We ran PBE on Mg₆CdIn in No. 123 and found that its lattice constant a is 4.480 angstrom, its lattice parameter c is 8.970 angstrom, its ρ_calc is 3.441 g/cm³, its average distance from each atom to its closest neighbor is 3.158 angstrom and its average bond length from Cd to its 12 closest atoms is 3.159 angstrom.
We ran MS2 on NbP(110) in No. 109 (film 3.5 angstroms in thickness) (remark: doubtful: it includes the strain energy of another functional's geometry) and found that its specific surface energy is 2.28 J/m^2.
We ran PBEsol on a sulfur atom occupying an antimony lattice site in CaZn₂Sb₂ in No. 164 (on 1 of 12 sublattice sites) and found that its lattice constant a is 4.439 angstrom, its lattice parameter c is 7.168 angstrom, its average distance from the impurity site to the 4 nearest atoms is 2.599 angstrom and its relative change in volume per atom is -1.454 %.
When Mo in Im-3m is calculated with LDA, the electronic density of states near the Fermi level (within about 0.2 eV) is 0.642 states/eV per atom and the mean Fermi speed is 7.763 10⁵ m/s.
When TaNbCN in No. 156 is calculated with SCAN, the electronic density of states near the Fermi level (within about 0.4 eV) is 0.370 states/eV per atom.
We ran PBE on CrB-type YGe(010) (film 5.4 angstroms in thickness) and found that its electronic density of states near the Fermi level (within about 0.2 eV) is 1.001 states/eV per atom.
We ran PBEsol on a 2D form of Al₆Te₂SSe₃ and found that its average distance from each atom to its closest neighbor is 2.444 angstrom, its thickness between the outermost atoms is 5.150 angstrom, its lattice constant a is 6.580 angstrom, its average bond length from Te to its 3 closest atoms is 2.647 angstrom and its average bond length from S to its 3 closest atoms is 2.303 angstrom.
When Pt2Si3 in P63/mmc is calculated with PBEsol, the electronic density of states near the Fermi level (within about 0.4 eV) is 0.277 states/eV per atom.